Calculated properties

Within DFT-LDA, Rb$_6$TaNbSe$_6$Te$_2$ (space group Cm, #8) is found to have a hole eff. mass (directional harmonic avg.) of 1.216 m_0.

Within GGA-PBEsol, ScInGaCrO$_6$ (space group R3, #146) (remark: doubtful) is found to have a hole eff. mass (directional harmonic avg.) of 4.947 m_0.

Pb$_6$S$_5$Te (space group C2/m, #12) was studied in GGA-PBEsol (remark: doubtful: the gap is so narrow that the bands may be inverted), where its hole eff. mass (directional harmonic avg.) equals 0.108 m_0.

Sn$_3$GeS$_4$Se$_4$ (space group P222, #16) was studied in r2SCAN+D3(BJ), where its hole eff. mass (directional harmonic avg.) equals 2.831 m_0 and its mixing energy relative to SnSSe and GeSSe in the Pccm structure equals 7.293 meV atom⁻¹.